Calculated properties

We ran r²SCAN ΔSCF on r²SCAN+rVV10 geometries on an N atom (in C2H6NSb; bonded to 2 C and Sb) of the adsorbed product of the step O-Sb(NMe2)2* + H → O-Sb(NMe2)* + HNMe2 (earlier: Sb(NMe2)3 binds at O-H and loses NMe2 as HNMe2) on (101) surface of α-cristobalite SiO2 with a single-silanol density of 4.9 nm⁻² (at a coverage of 0.61/nm²) (remark: not checked against measurements; the product may have lower forms; less sure, as electrons probably drifted into a level that the hole pulls down) and found that its core-level N 1s binding-energy shift (relative to N bonded to 2 C and Sb in gaseous Sb(NMe2)3) is 0.37 eV and its final-state (screening) part of the N 1s shift (relative to N bonded to 2 C and Sb in gaseous Sb(NMe2)3) is -0.64 eV.